bare Cu2O(111), ordered monolayer of the thiol C11H25NS (R-SH → RS* + H*, R = 11-aminoundecyl, H* on a surface anion), 4.84 molecules per nm², 3 per cell | optB88-vdW on rev-vdW-DF2 geometries (remark: not checked against measurements; a non-stoichiometric surface may be more stable; the molecules pull a cation off the surface, and may etch it) | ΔE_rxn per molecule (vs uncoated surface + gas, negative if favourable) -3.08 eV
HCl adsorbed on W(110) | detailed balance with unit sticking on rev-vdW-DF2 (remark: this method missed its lab check on binding energies) | log10 of the desorption rate constant in s⁻¹ at 200 °C 10.9 | log10 of the desorption rate constant in s⁻¹ at 300 °C 11.4 | log10 of the desorption rate constant in s⁻¹ at 400 °C 11.7